[DD-RSH-CAM] AlN [F-43m], Co incorporated on the Al sublattice (CoAl), 6.25% Co substitution: computed E_gap (HOMO-LUMO) = 2.948 eV, total magnetic moment per cell = 4 μB, maximum spin magnetic moment on a single atom = 3.225 μB
[HSE06] Mg5Se4Te [I4/m]: ΔE_f = -1.29 eV/atom